With DFT-PBEsol, we obtain for monoclinic HfScCu2Si2 (P2_1/m) a DOS near EF (about ±0.4 eV) of 0.448 states/eV per atom. Calculations on ZrCr6Ge6 (P6/mmm) with SOGGA yield a DOS near EF (about ±0.4 eV) of 0.825 states/eV per atom. Calculations on Gd9ZnGa2 (Cmmm) with DFT (r2SCAN) yield a DOS near EF (about ±0.4 eV) of 0.763 states/eV per atom, a spin polarization around the Fermi energy of 26.80 %, a Voigt–Reuss–Hill shear modulus of 26.03 GPa, a Young's modulus (Voigt–Reuss–Hill average) of 65.91 GPa, a largest atomic spin magnetic moment of 8.077 μB and a νH of 0.266. With OFR2, we obtain for cubic Pt3Tl7 (Im-3m) (lattice fixed to that of Pt3In7) (remark: doubtful) a DOS near EF (about ±0.4 eV) of 0.295 states/eV per atom. With DFT (r2SCAN), we obtain for orthorhombic ZrV2WN2 (Pmma) a DOS near EF (about ±0.4 eV) of 0.479 states/eV per atom and a ΔE vs. P4mm order of -53.00 meV per atom. Calculations on hexagonal TaNb2WS8 (P-6m2) with DFT (LDA) yield a DOS near EF (about ±0.4 eV) of 0.533 states/eV per atom. With DFT-PBEsol, we obtain for tetragonal Pb2HfNbO6 (P4/mmm) (P4/mmm site ordering, fraction of unlike pairs = 67%) a DOS near EF (about ±0.4 eV) of 0.397 states/eV per atom and a ΔE vs. Fm-3m order of 3.386 meV per atom. Calculations on monoclinic Au8InSn2 (C2/m) (biaxially strained by -0.75% in the (001) plane) with DFT (r2SCAN) yield a DOS near EF (about ±0.4 eV) of 0.315 states/eV per atom. With DFT-PBEsol, we obtain for rhombohedral Sr8AuN4 (R-3m) (sheared by +2.4% between the [11-20] and [0001] axes) a DOS near EF (about ±0.4 eV) of 0.273 states/eV per atom, a ΔE vs. the undeformed cell of 0.418 meV per atom and a shear stress σs of 0.203 GPa. With HISS, we obtain for tetragonal Ti2TaNbCu2Al10 (I4/mmm) a DOS near EF (about ±0.4 eV) of 0.425 states/eV per atom. Calculations on tetragonal MgMnCu4Al2 (P4/mmm) with DFT (r2SCAN) (remark: not the ground state) yield a DOS near EF (about ±0.4 eV) of 0.278 states/eV per atom and a largest atomic spin magnetic moment of 3.834 μB. With OFR2, we obtain for Ti2Pt3S3Se7 (P3m1) (at 4 GPa) a DOS near EF (about ±0.4 eV) of 0.290 states/eV per atom. With vdW-DF3-opt2, we obtain for HfTiCr4 (Pmma) a DOS near EF (about ±0.4 eV) of 0.730 states/eV per atom. With revTPSS, we obtain for cubic Nb4V4Ru4Al3Ga (P-43m) a DOS near EF (about ±0.4 eV) of 0.410 states/eV per atom, a spin polarization around the Fermi energy of 2.99 % and a largest atomic spin magnetic moment of 2.143 μB. Calculations on tetragonal Sc6AlGaO (P4_2/mmc) with DFT-PBEsol yield a DOS near EF (about ±0.4 eV) of 0.957 states/eV per atom, a Voigt–Reuss–Hill shear modulus of 51.48 GPa, a Young's modulus (Voigt–Reuss–Hill average) of 128.6 GPa, a highest Gamma-point phonon wavenumber of the calculated cell of 466.0 cm⁻¹, a ΔE vs. F-43m order of 0.025 meV per atom and a νH of 0.249. Calculations on Nb4MoSi3C8 (P3m1) (-1.6% biaxial strain in the (0001) plane) with DFT-PBEsol yield a DOS near EF (about ±0.4 eV) of 0.462 states/eV per atom, a ΔE vs. the undeformed cell of 7.444 meV per atom and an average in-plane stress (tensile positive) of -6.074 GPa.